First-principles data

When YZrTaN₂ [P4/nmm, No. 129] is calculated with r²SCAN, the density is 8.93 g/cm³, the energy above competing phases is 46 meV/atom, the cohesive energy is 6.99 eV/atom and the states at Fermi level is 0.26 per eV per atom.